DFT results

Within PET-OMat-S+D3(BJ) (machine-learned potential), byströmite (MgO6Sb2) (+3% biaxial strain parallel to (001), zero out-of-plane strain) is found to have an E_strained − E_unstrained of 22.13 meV/atom and a direction-averaged in-plane stress σip (positive for tension) of 9.485 GPa.
Within GGA-PBE, GaNi6Sn [P-6m2] (+2.4% isotropic strain within the (0001) plane) is found to have a lattice parameter a of 5.339 Å, a lattice parameter c of 4.094 Å, a mass density of 8.881 g/cm3, an average distance from each atom to its closest neighbor of 2.544 Å, a minimum first-shell coordination distance d_min of Ni of 2.521 Å and a longest Ni bond length in the first coordination shell of 2.818 Å.
Within HSE06, AlBN2 [P3m1] is found to have a computed smallest direct gap of 6.367 eV.
GeSc3SbS7 [P3m1] was studied in rVV10, where its V/N equals 22.2 Å³ per atom.